Calculated properties

| compound | symmetry | system | method | remark | result |
|---|---|---|---|---|---|
| GaBr2I | C2/m, No. 12 | cell parameters taken from ScBr2I | LDA | doubtful | hole conductivity effective mass (directional harmonic mean) 1.296 m₀ |
| MgSbTe2Cl | C2/m, No. 12 | - | PET-OMAD-S (machine-learned potential) | - | formation energy per atom -0.69 eV per atom |
| Cu5Pt4Co3 | P3m1, No. 156 | cell parameters taken from Co3Ag4Cu5 | HSE12s | doubtful: the cell isn't fully relaxed | magnetization M 0.66 μB/atom |
| PdCsO6Cl | P312, No. 149 | - | PBEsol | - | bulk elastic modulus 62 GPa |
| MgIn2S4 | R-3m | - | r2SCAN+rVV10 | - | hole conductivity effective mass (directional harmonic mean) 0.974 m₀ |
| Au3Ge | Pmmn, No. 59 | - | r2SCAN | doubtful | refractive index at a wavelength of 589 nm 2.870 |
| CaCuO2 | Cmmm | - | vdW-DF-cx | - | mean atomic volume 11.7 Å^3/atom |
| Au3BaGe | I4mm, No. 107 | - | r2SCAN | - | mean atomic volume 23.5 Å^3/atom |